Calculated properties

DFT-LDA run on lanthanum vanadate (I4₁/a), (001)-oriented surface, 14.8 Å film finished: calculated min. direct gap = 2.948 eV
DFT (PBEsol) run on CsRbBi2S4 (C2), (100) surface, 15.7 Å film finished: calculated min. direct gap = 1.708 eV
sX-LDA run on Ba₅Sb₄ (Cmce) finished: calculated min. direct gap = 0.854 eV
HSEsol run on ordered Cs₀.₂K₀.₈H (C2/m), (010)-oriented surface, 8.1 Å film finished: calculated min. direct gap = 3.334 eV
DFT (PBEsol) run on Ag₂GeS₂Se (Cmc2₁), (100)-oriented surface, 17.7 Å film finished: calculated min. direct gap = 0.800 eV
HISS run on Ba3SiI2 (Fddd) finished: calculated min. direct gap = 0.706 eV
DFT (PBEsol) run on thallium(III) fluoride (Pnma), (010)-oriented surface, 7.1 Å film finished: calculated min. direct gap = 2.151 eV
DFT (PBEsol) run on Ga₂GeSe (I4̄2d), (110)-oriented surface, 10.1 Å film finished: calculated min. direct gap = 0.800 eV
HISS run on ordered CdS₀.₆Te₀.₄ (Imm2) finished: calculated min. direct gap = 1.433 eV, directionally averaged hole effective mass (harmonic mean) = 0.439 m_e
HSE06 hybrid DFT run on Cu₂SiS₂Se (Imm2), (010)-oriented surface, 5.5 Å film finished: calculated min. direct gap = 1.705 eV
HSE06+D3 run on HgCdAsBr (Pmma), free-standing 2D crystal, 1 layer finished: calculated min. direct gap = 2.334 eV
HISS run on ZnBa₃N₂O (P4/mmm), (110)-oriented surface, 8.6 Å film finished: calculated min. direct gap = 1.728 eV
HSE06 hybrid DFT run on ordered Sn₀.₅Ge₀.₅Se (P2₁/m), free-standing 2D crystal, 1 layer finished: calculated min. direct gap = 1.846 eV
HSE06 hybrid DFT run on MgCdZn2Te4 (R3m), (11-20) surface, 8.8 Å film finished: calculated min. direct gap = 2.651 eV
TASK run on beta-CuRbC₂, (110)-oriented surface, 12.6 Å film finished: calculated min. direct gap = 2.541 eV
HSE03 run on InK₃Br₄ (I4/mmm), (100)-oriented surface, 16.3 Å film finished: calculated min. direct gap = 3.156 eV
HSE06+D3 run on CdI2-type silicon disulfide (P3̄m1), free-standing 2D crystal, 3 layers finished: calculated min. direct gap = 2.929 eV
HSE06 hybrid DFT run on magnesium zirconate (R3̄), (112̄0)-oriented surface, 8.0 Å film finished: calculated min. direct gap = 5.220 eV
GW (G0W0@r2SCAN) run on KCl3 (P-1), (001) surface, 7.6 Å film finished: calculated min. direct gap = 6.959 eV
evGW0@r2SCAN run on Ga2SeS (P2/m) finished: calculated min. direct gap = 2.550 eV
HISS+SOC run on Mo₃RbSe₃ (P6₃/m), (0001)-oriented surface, 8.9 Å film finished: calculated min. direct gap = 0.666 eV
DFT-LDA run on AgLaBaS₃ (P2₁/m), (010)-oriented surface, 8.5 Å film finished: calculated min. direct gap = 1.834 eV
TASK run on BaHOCl (Pnma), (010)-oriented surface, 7.1 Å film (remark: doubtful: the result may have an error that comes from the set-up or the analysis) finished: calculated min. direct gap = 5.663 eV
HSE06 hybrid DFT run on Al₂InAs₂Sb (I4̄m2), (100)-oriented surface, 8.5 Å film finished: calculated min. direct gap = 1.811 eV